O-vacancy defect near the interface of an amorphous ZrO₂ film on amorphous Al₂O₃, 3.2 Å into the amorphous ZrO2 from interface 1, at a site bonded to 3 Zr / HSE06 hybrid DFT (remark: one site in one model; shallow levels aren't counted; a lower structure may be missing) / stable charge with the Fermi level at the VBM of amorphous ZrO2: 2 e / stable charge with the Fermi level at the CBM of amorphous ZrO2: 0.00 e